Simulation summary

compound  case  theory  remark  quadrupole coupling C_Q of ¹⁷O [MHz]
amorphous InGaZnO4 (cooled at 3 K/ps)  O atom (bonded to 3 In and 1 Zn; 3.69 Å from the defect) at interstitial H (charge -1; as a hydroxyl; nearest metals Ga at 2.4 Å, Zn at 2.6 Å, Ga at 2.6 Å, In at 2.7 Å and In at 2.9 Å)  HSE06 on r2SCAN geometries  such values missed their lab check; a learned potential made the glass; metals trap two of the electrons, and in HSE06 such forms are almost never as stable as charge +1; includes a lasting rearrangement of the glass  2.11